DFT results

| Crystal | Case | Theory | Highest single-ligand methoxide spin population (Hirshfeld analysis) | Hirshfeld spin population on the dimethyl ether ligand |
|---|---|---|---|---|
| gaseous Zr(OMe)4(OMe2)⁺ | doublet, cation of: (dimethyl ether)tetramethoxozirconium | ωB97X-D3(BJ) | 0.95 | 0.00 |